With r²SCAN+rVV10, we obtain for polar o-phase (Pca21) Hf₀.₅Zr₀.₅O₂ containing uncompensated O vacancies at a site concentration of 1.56% ((111) epitaxial film, biaxial strain of -2%, alloy modelled by one Hf₁₆Zr₁₆O₆₃ SQS, spatially uniform switching where the spacer layers turn polar and the polar layers turn into spacers) a mean anion displacement relative to the cations of 0.603 Å and a Z* of an anion averaged over its travel of -1.99 e.